First-principles data

NiMnAl$_{2}$O$_{6}$ in R3; r2SCAN+U; max. atomic moment: 2.61 μ_B; saturation magnetization: 0.13 T; FM stabilisation energy against the most favourable competing order: -46 meV per magnetic atom
NiMnI$_{2}$ in R3m; DFT-r2SCAN (remark: the magnetic order is undecided); max. atomic moment: 4.14 μ_B; saturation magnetization: 0.00 T; FM stabilisation energy against the most favourable competing order: 0.0 meV per magnetic atom
Mn7ThO12 in Im-3; DFT-r2SCAN (remark: the magnetic order is undecided); max. atomic moment: 3.55 μ_B; saturation magnetization: 1.61 T; magnitude of the spin polarisation of the Fermi-level density of states: 100 %; FM stabilisation energy against the most favourable competing order: 1 meV per magnetic atom
RbCuF$_{4}$ in P4/nmm; DFT-r2SCAN; max. atomic moment: 1.09 μ_B; saturation magnetization: 0.00 T; FM stabilisation energy against the most favourable competing order: -230 meV per magnetic atom
Ta$_{2}$CoBe$_{3}$ in P6$_{3}$/mmc; DFT-r2SCAN; max. atomic moment: 1.10 μ_B; saturation magnetization: 0.00 T; magnitude of the spin polarisation of the Fermi-level density of states: 0.0 %; FM stabilisation energy against the most favourable competing order: -19 meV per magnetic atom
Rb$_{2}$Fe$_{2}$O$_{5}$ in C2/m; r2SCAN+U; max. atomic moment: 2.98 μ_B; saturation magnetization: 0.00 T; FM stabilisation energy against the most favourable competing order: -77 meV per magnetic atom
Li$_{5}$Ti$_{4}$F$_{18}$ in R-3; DFT-r2SCAN (remark: the magnetic order is undecided); max. atomic moment: 0.59 μ_B; saturation magnetization: 0.09 T; magnitude of the spin polarisation of the Fermi-level density of states: 100 %
Tl$_{2}$MnVCl$_{6}$ in Fm-3m; DFT-PBE; max. atomic moment: 4.29 μ_B; saturation magnetization: 0.00 T; FM stabilisation energy against the most favourable competing order: -16 meV per magnetic atom